Calculated properties

one-shot HSE06 on r2SCAN+rVV10 orbitals and geometries predicts that a free-standing (112) film of 8 cation layers cut from tetragonal (P42/nmc) Hf0.5Zr0.5O2 (indexed on a 3.6 × 3.6 × 5.2 Å cell, Hf and Zr in alternate planes, at +3% biaxial strain, bare) (remark: not checked against measurements; it may have no barrier to the lower form; only metastable; the k-mesh can miss a band edge) has an electron affinity measured from the bulk E_C to the mean of the two surface vacuum levels of 1.90 eV.
one-shot HSE06 on r2SCAN+rVV10 orbitals and geometries gives an unsupported (110) thin film of polar orthorhombic HfO2 (space group Pmn21) with a thickness of 5 metal-atom layers (indexed on a 3.4 × 5.1 × 3.8 Å cell, at -3% biaxial strain, bare) (remark: not checked against measurements; the k-mesh can miss a band edge) an electron affinity measured from the bulk E_C to the mean of the two surface vacuum levels of 2.30 eV.
HSE06 on r2SCAN+rVV10 geometries predicts that a vacuum-separated ZrO2 (110) slab containing 4 cation planes and constructed from the non-centrosymmetric orthorhombic structure (space group Pca2_1) (polar axis c, bare) (remark: not checked against measurements; the k-mesh can miss a band edge) has an electron affinity measured from the bulk E_C to the mean of the two surface vacuum levels of 1.31 eV.